DFT results

With B1WC, we obtain for Zn2Sn2P2BiSb (P1, no. 1) (remark: doubtful) a calculated energy gap of 0.68 eV.
Calculations on Co3Ga4 intermetallic (R-3m, no. 166) with PET-OMat-S (machine-learned potential) yield a C44 of 60.36 GPa, a VRH Poisson's ratio of 0.292, a vL (polycrystal) of 5.324 km/s, a transverse wave speed cT in a polycrystalline solid of 2.888 km/s and a Debye temperature ΘD from the average sound velocity of 405.5 K.
With DFT-r2SCAN, we obtain for the (100) facet of barium strontium sulfide Ba2SrS3 (Immm, no. 71) (11.0 Å thick film) an electron affinity χ of 1.78 eV.
Calculations on Sb_Se in manganese silver indium selenide MnAgIn2Se4 (I-42m, no. 121) (1 of 16 replaced) with DFT-r2SCAN yield a cell length a of 6.206 Å, a c of 11.87 Å, an average nearest-neighbor distance at the 4-coordinate dopant site of 2.724 Å and a change in average atomic volume of 0.541 %.
Calculations on the niobium tungsten silicide Nb2WSi2 (P4/mbm, no. 127) with DFT-r2SCAN yield a cell length a of 6.582 Å, a c of 3.526 Å, a mass density of 9.258 g/cm3, an average distance from each atom to its closest neighbor of 2.511 Å and a Si–neighbour distance averaged over the 9 closest atoms of 2.594 Å.
With TM, we obtain for ZrNi5Al4 intermetallic (P4/mmm, no. 123) a DOS within ~0.4 eV of EF of 0.578 states/eV per atom.
With DFT-HSE06, we obtain for Sb substituting for Se in CuIn2AsSe2 (I-4m2) (1 in 10) a calculated energy separation between the highest filled and lowest empty states of 0.000 eV.
Calculations on As_S (site 6 of 6) in TaSn4S6Se4 (P3m1, no. 156) (1 of 18 replaced) with rVV10 yield a DOS within ~0.4 eV of EF of 0.336 states/eV per atom.
Calculations on the magnesium silver indium sulfide Mg2AgInS4 (Cm, no. 8) with DFT-HSE06 yield a volume per atom of 23.7 Å³ per atom.
Calculations on As substituting for In in InSb (P3m1) (1 in 18) with MACE-MPA-0+D3(BJ) (machine-learned potential) yield a substitutional energy of 1.04 eV.
With MGGAC, we obtain for Nb5Cr4Fe (P4/mmm) a net magnetization of 0.34 Bohr magnetons per atom.
With DFT-r2SCAN, we obtain for the (010) facet of strontium indium germanide Sr3In4Ge2 (C2/m, no. 12) (6.9 Å thick film) a WF of 3.41 eV.